crystal	system	method	remark	result
amorphous Al2O3 with 7.2 OH/nm²	reaction [C2H3O2]* + MoOF4 → F* + [C2H3O2]MoOF3* at a full inhibitor layer of acetic acid (bound by AcOH + OH* → C2H3O2* + H2O; 5.4 per nm²), less one molecule per cell,, slab cell with a surface area of 1.11 nm²	r2SCAN+rVV10	an unconfirmed saddle; one patch of a glass that a learned potential made; the reference layer relaxed to a lower form; the slab has a lower form	transition-state Mo–O distance (reacting atoms) 2.55 Å; transition-state F–Al distance (reacting atoms) 2.63 Å; transition-state Mo–F distance (reacting atoms) 1.87 Å; transition-state O–Al distance (reacting atoms) 1.99 Å
amorphous SiO2 with 4.1 OH per nm²	reaction [C5H9O2]* + Mo(CO)6 → [C5H9O2]Mo(CO)5* + CO at a full inhibitor layer of pivalic acid (bound by tBuCOOH + OH* → C5H9O2* + H2O; 2.8 per nm²), less one molecule per cell,, 1.45 nm² cell	r2SCAN+rVV10	an unconfirmed saddle; one patch of a glass that a learned potential made; the slab has a lower form	transition-state Mo–O distance (reacting atoms) 2.71 Å; transition-state Mo–C distance (reacting atoms) 2.86 Å